First-principles data

Sn2Ge2Si3C (Pm, no. 6) was studied in WC (remark: doubtful: it includes the strain energy of another functional's geometry), where its mixing enthalpy with respect to R3m Ge4Si3C and R3m Sn4Si3C equals 22.28 meV/atom.